Al8AsP3Sb4 (space group R3m) by MACE-MPA-0 (machine-learned potential) → B0 66 GPa
HfTaPtSe6 (space group Cm), two-dimensional crystal, 1 monolayer by r2SCAN+rVV10 (remark: doubtful) → electron work function 4.7 eV